Simulation summary

| crystal | system | method | length of the Al–N bond in the adsorbed state [Å] | longest intra-adsorbate C-N bond length [Å] |
|---|---|---|---|---|
| Al(C2H5)(dmap) adsorbed on Al-terminated Ni2Al3(10-11) | dmap: 1-dimethylamino-2-propoxide | rev-vdW-DF2 | 2.10 | 1.49 |